Relaxed structures from a DFT study of these cases, among others:
- a bilayer of ZrSSe (Se-Zr-S from the bottom) on ZrSSe (S-Zr-Se from the bottom) in AbC AbC stacking; sites lettered from the bottom, anions in capitals
- a bilayer of ZrSSe (Se-Zr-S from the bottom) on ZrSSe (S-Zr-Se from the bottom) in AbC BcA stacking; sites lettered from the bottom, anions in capitals
- a bilayer of ZrSSe (Se-Zr-S from the bottom) on ZrSSe (S-Zr-Se from the bottom) midway between AbC AbC and AbC BcA stacking; sites lettered from the bottom, anions in capitals
- a bilayer of ZrSSe (Se-Zr-S from the bottom) on ZrSSe (S-Zr-Se from the bottom) in AbC CaB stacking; sites lettered from the bottom, anions in capitals
- a bilayer of ZrSSe (Se-Zr-S from the bottom) on ZrSSe (S-Zr-Se from the bottom) sliding from AbC AbC to AbC BcA stacking; sites lettered from the bottom, anions in capitals
- a bilayer of ZrSSe (Se-Zr-S from the bottom) on ZrSSe (S-Zr-Se from the bottom) with its upper layer shifted 1/6 of the cell's long diagonal from AbC CaB stacking; sites lettered from the bottom, anions in capitals
- a bilayer of ZrSSe (Se-Zr-S from the bottom) on ZrSSe (S-Zr-Se from the bottom) with its upper layer shifted 5/12 of the cell's long diagonal from AbC CaB stacking; sites lettered from the bottom, anions in capitals
- a bilayer of ZrSSe (Se-Zr-S from the bottom) on ZrSSe (S-Zr-Se from the bottom) with its upper layer shifted 7/12 of the cell's long diagonal from AbC CaB stacking; sites lettered from the bottom, anions in capitals

They can include metastable forms, forms that only their symmetry keeps from distorting, and reference structures, such as a clean host or a free molecule. Many lattices were held, and may come from another functional.

A free-standing sheet (2 S, 2 Se and 2 Zr atoms), relaxed in r2SCAN+rVV10:
6
Lattice="3.2329 -1.8665 0 3.2329 1.8665 0 0 0 24" pbc="T T F"
S 0 0 7.135
Zr 2.155 0 8.524
Se 4.311 0 10.143
Se 4.311 0 13.857
Zr 0 0 15.476
S 2.155 0 16.865

A free-standing sheet (2 S, 2 Se and 2 Zr atoms), relaxed in r2SCAN+rVV10 with the layers' lateral shift held:
6
Lattice="3.2329 -1.8665 0 3.2329 1.8665 0 0 0 24" pbc="T T F"
S 0.001 0 7.265
Zr 2.16 0 8.654
Se 4.306 0 10.273
Se 5.393 0 13.727
Zr 1.073 0 15.346
S 3.232 0 16.735

A free-standing sheet (2 S, 2 Se and 2 Zr atoms), relaxed in r2SCAN+rVV10:
6
Lattice="3.2329 -1.8665 0 3.2329 1.8665 0 0 0 24" pbc="T T F"
S 0 0 7.45
Zr 2.155 0 8.838
Se 4.311 0 10.459
Se 0 0 13.541
Zr 2.155 0 15.162
S 4.311 0 16.55

A free-standing sheet (2 S, 2 Se and 2 Zr atoms), relaxed in r2SCAN+rVV10 with the layers' lateral shift held:
6
Lattice="3.2329 -1.8665 0 3.2329 1.8665 0 0 0 24" pbc="T T F"
S 6.465 0 7.411
Zr 2.154 0 8.8
Se 4.313 0 10.42
Se 0.536 0 13.58
Zr 2.696 0 15.2
S 4.85 0 16.589

A free-standing sheet (2 S, 2 Se and 2 Zr atoms), relaxed in r2SCAN+rVV10 with the layers' lateral shift held:
6
Lattice="3.2329 -1.8665 0 3.2329 1.8665 0 0 0 24" pbc="T T F"
S -0.001 0 7.364
Zr 2.155 0 8.752
Se 4.311 0 10.372
Se 1.077 0 13.628
Zr 3.233 0 15.248
S 5.389 0 16.636

A free-standing sheet (2 S, 2 Se and 2 Zr atoms), relaxed in r2SCAN+rVV10 with the layers' lateral shift held:
6
Lattice="3.2329 -1.8665 0 3.2329 1.8665 0 0 0 24" pbc="T T F"
S 0 0 7.356
Zr 2.156 0 8.744
Se 4.31 0 10.364
Se 1.617 0 13.636
Zr 3.771 0 15.256
S 5.927 0 16.644

A free-standing sheet (2 S, 2 Se and 2 Zr atoms), relaxed in r2SCAN+rVV10:
6
Lattice="3.2329 -1.8665 0 3.2329 1.8665 0 0 0 24" pbc="T T F"
S 0 0 7.367
Zr 2.155 0 8.755
Se 4.311 0 10.376
Se 2.155 0 13.624
Zr 4.311 0 15.245
S 0 0 16.633

A free-standing sheet (2 S, 2 Se and 2 Zr atoms), relaxed in r2SCAN+rVV10 with the layers' lateral shift held:
6
Lattice="3.2329 -1.8665 0 3.2329 1.8665 0 0 0 24" pbc="T T F"
S 0 0 7.248
Zr 2.152 0 8.636
Se 4.315 0 10.256
Se 3.229 0 13.744
Zr 5.392 0 15.364
S 1.078 0 16.752

A free-standing sheet (1 S, 1 Se and 1 Zr atoms), relaxed in r2SCAN+rVV10:
3
Lattice="3.2329 -1.8665 0 3.2329 1.8665 0 0 0 24" pbc="T T F"
S 0 0 10.496
Zr 2.155 0 11.884
Se 4.311 0 13.504

A free-standing sheet (2 S, 2 Se and 2 Zr atoms), relaxed in rev-vdW-DF2:
6
Lattice="3.2154 -1.8564 0 3.2154 1.8564 0 0 0 24" pbc="T T F"
S 0 0 7.154
Zr 2.144 0 8.554
Se 4.287 0 10.198
Se 4.287 0 13.802
Zr 0 0 15.446
S 2.144 0 16.846

A free-standing sheet (2 S, 2 Se and 2 Zr atoms), relaxed in rev-vdW-DF2 with the layers' lateral shift held:
6
Lattice="3.2154 -1.8564 0 3.2154 1.8564 0 0 0 24" pbc="T T F"
S 0 0 7.28
Zr 2.149 0 8.68
Se 4.282 0 10.325
Se 5.365 0 13.675
Zr 1.067 0 15.32
S 3.215 0 16.72

A free-standing sheet (2 S, 2 Se and 2 Zr atoms), relaxed in rev-vdW-DF2:
6
Lattice="3.2154 -1.8564 0 3.2154 1.8564 0 0 0 24" pbc="T T F"
S 0 0 7.469
Zr 2.144 0 8.869
Se 4.287 0 10.516
Se 0 0 13.484
Zr 2.144 0 15.131
S 4.287 0 16.531

A free-standing sheet (2 S, 2 Se and 2 Zr atoms), relaxed in rev-vdW-DF2 with the layers' lateral shift held:
6
Lattice="3.2154 -1.8564 0 3.2154 1.8564 0 0 0 24" pbc="T T F"
S 6.43 0 7.428
Zr 2.142 0 8.828
Se 4.29 0 10.474
Se 0.533 0 13.526
Zr 2.681 0 15.172
S 4.824 0 16.572

A free-standing sheet (2 S, 2 Se and 2 Zr atoms), relaxed in rev-vdW-DF2 with the layers' lateral shift held:
6
Lattice="3.2154 -1.8564 0 3.2154 1.8564 0 0 0 24" pbc="T T F"
S 6.43 0 7.373
Zr 2.143 0 8.773
Se 4.288 0 10.419
Se 1.071 0 13.581
Zr 3.216 0 15.227
S 5.36 0 16.627

A free-standing sheet (2 S, 2 Se and 2 Zr atoms), relaxed in rev-vdW-DF2 with the layers' lateral shift held:
6
Lattice="3.2154 -1.8564 0 3.2154 1.8564 0 0 0 24" pbc="T T F"
S 0 0 7.361
Zr 2.144 0 8.76
Se 4.286 0 10.407
Se 1.609 0 13.593
Zr 3.75 0 15.24
S 5.895 0 16.639

A free-standing sheet (2 S, 2 Se and 2 Zr atoms), relaxed in rev-vdW-DF2:
6
Lattice="3.2154 -1.8564 0 3.2154 1.8564 0 0 0 24" pbc="T T F"
S 0 0 7.371
Zr 2.144 0 8.77
Se 4.287 0 10.417
Se 2.144 0 13.583
Zr 4.287 0 15.23
S 0 0 16.629

A free-standing sheet (2 S, 2 Se and 2 Zr atoms), relaxed in rev-vdW-DF2 with the layers' lateral shift held:
6
Lattice="3.2154 -1.8564 0 3.2154 1.8564 0 0 0 24" pbc="T T F"
S 0 0 7.26
Zr 2.139 0 8.66
Se 4.292 0 10.305
Se 3.21 0 13.695
Zr 5.364 0 15.34
S 1.072 0 16.74

A free-standing sheet (2 S, 2 Se and 2 Zr atoms), relaxed in optB86b-vdW:
6
Lattice="3.2112 -1.854 0 3.2112 1.854 0 0 0 24" pbc="T T F"
S 0 0 7.148
Zr 2.141 0 8.551
Se 4.282 0 10.197
Se 4.282 0 13.803
Zr 0 0 15.449
S 2.141 0 16.852

A free-standing sheet (2 S, 2 Se and 2 Zr atoms), relaxed in optB86b-vdW with the layers' lateral shift held:
6
Lattice="3.2112 -1.854 0 3.2112 1.854 0 0 0 24" pbc="T T F"
S 0.001 0 7.273
Zr 2.146 0 8.676
Se 4.276 0 10.322
Se 5.358 0 13.678
Zr 1.065 0 15.324
S 3.211 0 16.727

A free-standing sheet (2 S, 2 Se and 2 Zr atoms), relaxed in optB86b-vdW:
6
Lattice="3.2112 -1.854 0 3.2112 1.854 0 0 0 24" pbc="T T F"
S 0 0 7.461
Zr 2.141 0 8.864
Se 4.282 0 10.512
Se 0 0 13.488
Zr 2.141 0 15.136
S 4.282 0 16.539

A free-standing sheet (2 S, 2 Se and 2 Zr atoms), relaxed in optB86b-vdW with the layers' lateral shift held:
6
Lattice="3.2112 -1.854 0 3.2112 1.854 0 0 0 24" pbc="T T F"
S 6.421 0 7.42
Zr 2.14 0 8.823
Se 4.284 0 10.47
Se 0.533 0 13.53
Zr 2.677 0 15.177
S 4.818 0 16.58

A free-standing sheet (2 S, 2 Se and 2 Zr atoms), relaxed in optB86b-vdW with the layers' lateral shift held:
6
Lattice="3.2112 -1.854 0 3.2112 1.854 0 0 0 24" pbc="T T F"
S 6.422 0 7.366
Zr 2.141 0 8.768
Se 4.282 0 10.416
Se 1.07 0 13.584
Zr 3.211 0 15.232
S 5.353 0 16.634

A free-standing sheet (2 S, 2 Se and 2 Zr atoms), relaxed in optB86b-vdW with the layers' lateral shift held:
6
Lattice="3.2112 -1.854 0 3.2112 1.854 0 0 0 24" pbc="T T F"
S 0 0 7.354
Zr 2.142 0 8.756
Se 4.281 0 10.405
Se 1.606 0 13.595
Zr 3.746 0 15.244
S 5.887 0 16.646

A free-standing sheet (2 S, 2 Se and 2 Zr atoms), relaxed in optB86b-vdW:
6
Lattice="3.2112 -1.854 0 3.2112 1.854 0 0 0 24" pbc="T T F"
S 0 0 7.364
Zr 2.141 0 8.766
Se 4.282 0 10.415
Se 2.141 0 13.585
Zr 4.282 0 15.234
S 0 0 16.636

A free-standing sheet (2 S, 2 Se and 2 Zr atoms), relaxed in optB86b-vdW with the layers' lateral shift held:
6
Lattice="3.2112 -1.854 0 3.2112 1.854 0 0 0 24" pbc="T T F"
S 0 0 7.253
Zr 2.136 0 8.656
Se 4.287 0 10.302
Se 3.206 0 13.698
Zr 5.357 0 15.344
S 1.071 0 16.747

A free-standing sheet (2 S, 2 Se and 2 Zr atoms), relaxed in LDA:
6
Lattice="3.1673 -1.8286 0 3.1673 1.8286 0 0 0 24" pbc="T T F"
S 0 0 7.243
Zr 2.112 0 8.632
Se 4.223 0 10.261
Se 4.223 0 13.739
Zr 0 0 15.368
S 2.112 0 16.757

A free-standing sheet (2 S, 2 Se and 2 Zr atoms), relaxed in LDA with the layers' lateral shift held:
6
Lattice="3.1673 -1.8286 0 3.1673 1.8286 0 0 0 24" pbc="T T F"
S 0 0 7.375
Zr 2.116 0 8.764
Se 4.219 0 10.393
Se 5.283 0 13.607
Zr 1.052 0 15.236
S 3.167 0 16.625

A free-standing sheet (2 S, 2 Se and 2 Zr atoms), relaxed in LDA:
6
Lattice="3.1673 -1.8286 0 3.1673 1.8286 0 0 0 24" pbc="T T F"
S 0 0 7.582
Zr 2.112 0 8.97
Se 4.223 0 10.605
Se 0 0 13.395
Zr 2.112 0 15.03
S 4.223 0 16.418

A free-standing sheet (2 S, 2 Se and 2 Zr atoms), relaxed in LDA with the layers' lateral shift held:
6
Lattice="3.1673 -1.8286 0 3.1673 1.8286 0 0 0 24" pbc="T T F"
S 6.333 0 7.537
Zr 2.111 0 8.925
Se 4.225 0 10.558
Se 0.526 0 13.442
Zr 2.64 0 15.075
S 4.752 0 16.463

A free-standing sheet (2 S, 2 Se and 2 Zr atoms), relaxed in LDA with the layers' lateral shift held:
6
Lattice="3.1673 -1.8286 0 3.1673 1.8286 0 0 0 24" pbc="T T F"
S 6.334 0 7.472
Zr 2.112 0 8.86
Se 4.224 0 10.492
Se 1.055 0 13.508
Zr 3.167 0 15.14
S 5.28 0 16.528

A free-standing sheet (2 S, 2 Se and 2 Zr atoms), relaxed in LDA with the layers' lateral shift held:
6
Lattice="3.1673 -1.8286 0 3.1673 1.8286 0 0 0 24" pbc="T T F"
S 0 0 7.451
Zr 2.112 0 8.839
Se 4.223 0 10.472
Se 1.584 0 13.528
Zr 3.694 0 15.161
S 5.807 0 16.549

A free-standing sheet (2 S, 2 Se and 2 Zr atoms), relaxed in LDA:
6
Lattice="3.1673 -1.8286 0 3.1673 1.8286 0 0 0 24" pbc="T T F"
S 0 0 7.459
Zr 2.112 0 8.846
Se 4.223 0 10.479
Se 2.112 0 13.521
Zr 4.223 0 15.154
S 0 0 16.541

A free-standing sheet (2 S, 2 Se and 2 Zr atoms), relaxed in LDA with the layers' lateral shift held:
6
Lattice="3.1673 -1.8286 0 3.1673 1.8286 0 0 0 24" pbc="T T F"
S 0.001 0 7.347
Zr 2.108 0 8.736
Se 4.226 0 10.366
Se 3.164 0 13.634
Zr 5.283 0 15.264
S 1.055 0 16.653

A free-standing sheet (2 S, 2 Se and 2 Zr atoms), relaxed in r2SCAN+rVV10 with the layers' lateral shift held:
6
Lattice="3.2329 -1.8665 0 3.2329 1.8665 0 0 0 24" pbc="T T F"
S 3.233 1.865 7.321
Zr 2.155 -0.002 8.709
Se 4.311 0.004 10.329
Se 1.077 0.463 13.671
Zr 3.233 0.469 15.291
S 5.388 0.468 16.679
